Computed values

methylated amorphous SiO2 (a model of SiOCH), with 2.8 Si-CH3 and 1.4 OH per nm², reaction OH* + AcOH → OAc* + H2O (AcOH = acetic acid), 1.45 nm² cell by r2SCAN+rVV10 (remark: one patch of a glass that a learned potential made; the slab may have a lower form) => d_Si-O (new bond, product state) 1.66 Å